DFT results

| Compound | Symmetry | System | Functional | Remark | Result |
|---|---|---|---|---|---|
| HfZrO₄ | I4₁/a, #88 | neutral Zr vacancy, 24-atom cell | LDA | - | net spin magnetization integrated over the cell 4 Bohr magnetons; maximum spin magnetic moment on a single atom 0.667 Bohr magnetons |
| Mg₄La₂RhAg | Amm2, #38 | neutral Ag interstitial, 32-atom cell | r²SCAN | doubtful: a label or description may not fit the structure that was computed | DOS near EF (about ±0.4 eV) 0.546 states/eV per atom |
| Zn₇S₂Te₅ | R3m, #160 | neutral antisite Te on the Zn sublattice (site 7 of 7), 42-atom cell, from the pure elements | HSE | - | defect formation enthalpy ΔHf 2.4 eV |
| SrSnO₃ | C222₁, #20 | neutral Sr vacancy (5-fold site), 40-atom cell, from the pure elements | GGA-PBEsol | - | defect formation enthalpy ΔHf 9.0 eV |